First-principles data

V2Mg2O7(110) slab (space group C2/m, #12), d_slab = 5.0 Å
functional: HSE06
calculated minimum vertical band gap: 4.555 eV

AgBr3(11-20) slab (space group R-3m, #166), d_slab = 12.5 Å
functional: HSEsol
calculated minimum vertical band gap: 1.370 eV

Sc2S3 (space group Fddd, #70)
functional: HSEsol
calculated minimum vertical band gap: 1.955 eV
expt.: band gap 2.8 eV

AgCs3F4 (space group Immm, #71)
functional: r2SCAN+rVV10
calculated minimum vertical band gap: 2.707 eV